formula	space group	case	functional	remark	energy of formation [eV per atom]
tetragonal Ag2ZnSiTe4	I-4	-	DFT-r2SCAN	-	-0.2
BaSrGe2	Pmc21	-	PBEsol+D3(BJ)	doubtful: it includes the strain energy of another functional's geometry	-0.7
tetragonal Fe2Pt2Ni3	I4/mmm	-	DFT-PBEsol	-	0.0
orthorhombic Fe2AgS3	Cmce	-	DFT-HSE06	-	0.2
orthorhombic Pt4ZnAu3	Fmm2	-	DFT (LDA)	doubtful: it includes the strain energy of another functional's geometry	-0.1
monoclinic TbH2O2Cl	P2_1/m	-	DFT-r2SCAN	not the ground state	-2.3
orthorhombic Zr2PdPt3Si4	C222	-	DFT-r2SCAN	-	-0.9
rhombohedral In2S2Se	R-3m	2D sheet, 1-layer slab	rVV10	-	-0.5
cubic Fr2TlAlF6	Fm-3m	-	DFT-PBEsol	-	-2.9
monoclinic Cu2HfSe3	P2_1/m	-	optB88-vdW	doubtful: it includes the strain energy of another functional's geometry	-0.7
orthorhombic ScHfZrAl3	Imm2	-	OFR2	doubtful: it includes the strain energy of another functional's geometry	-0.4
BaPb4Te2S3	Imm2	-	MS1	doubtful: it includes the strain energy of another functional's geometry	-0.7
LiAg3Pb4Te4F4	I-42m	-	DFT-HSE06	-	-1.2
monoclinic NaLa2TlSe2S2	P2/m	-	DFT-HSE06	-	-1.8
hexagonal MgZn5Se6	P-62m	-	SevenNet-0 (machine-learned potential)	doubtful: it relaxed to a cell whose proportions differ from the given one's by over 8%	-0.7
tetragonal Sr4ZnIn3	P4/mmm	-	DFT (LDA)	doubtful: it includes the strain energy of another functional's geometry	-0.4